DFT results

r2SCAN+rVV10 gives the etch step (*O)3Si(CH3) + HF(g) → (*O)3SiF + CH4(g) (HF replacing CH3) on α-cristobalite SiO2(101) with 4.9 Si-CH3 per nm² (1.63 nm² cell) (remark: this method missed its lab check on barriers) a ΔE‡ relative to the adsorbed state of 1.92 eV, a saddle-point energy relative to the separated reactants of 1.45 eV and a reverse reaction barrier with the products still adsorbed of 3.21 eV.